Computed values

| Compound | Symmetry | Method | Remark | Maximum local moment m_max [Bohr magnetons] | net magnetization [T] | Absolute DOS spin polarization at EF [%] |
|---|---|---|---|---|---|---|
| AlV3S6 | P-1 | r2SCAN | the magnetic order is undecided | 1.91 | 0.40 | 100 |